Computed values

With r2SCAN+rVV10, we obtain for a surface Mo atom (bonded to O and 10 Mo, and to N of the adsorbate; 1.2 Å below the adsorbate-free surface's top heavy atom) beside adsorbed atomic N on 0.5 ML O(3-fold hollow)/Mo(110)-(2×1) (surface coverage 0.89 nm⁻²) a Mo-O bond distance of 2.07 Å, a shortest Mo–Mo bond length of 2.66 Å, a longest Mo–Mo bond length of 3.25 Å and a bond length between surface Mo and adsorbate N of 2.16 Å. With r2SCAN+rVV10, we obtain for a Mo atom (in Cl2MoO; bonded to O and 2 Cl, and to 2 N of the surface) of reacted MoO2Cl2 (split into Cl2MoO (on N) and O (on Si)) on NH$_{2}$- and H-passivated Si(100)-2×1 (one of each per dimer, NH$_{2}$ lining one side of the row and H the other) (surface coverage 0.85 nm⁻²) (remark: other products may be lower) a Mo-O bond distance of 1.65 Å, a smallest bonded Mo–Cl distance of 2.35 Å, a maximum Mo–Cl bond length of 2.39 Å, a smallest r(Mo–N) to a substrate atom of 2.20 Å, a d$_{max}$(Mo–N_surf) of 2.36 Å and a height above the topmost non-hydrogen atom of the adsorbate-free surface of 1.1 Å. Calculations on a Mo atom (bonded to 2 O and 2 Cl, and to 3 Co and 2 Si of the surface) of intact adsorbed MoO2Cl2 on Si-terminated bare CoSi$_{2}$(111) surface (outermost trilayer Si-Co-Si) (surface coverage 0.91 nm⁻²) with r2SCAN+rVV10 (remark: partly dissociated, with a bond stretched by over 18%) yield a Mo-O bond distance of 2.04 Å, a smallest bonded Mo–Cl distance of 2.34 Å, a maximum Mo–Cl bond length of 2.78 Å, a smallest r(Mo–Co) to a substrate atom of 2.51 Å, a d$_{max}$(Mo–Co_surf) of 2.64 Å and a smallest r(Mo–Si) to a substrate atom of 2.53 Å.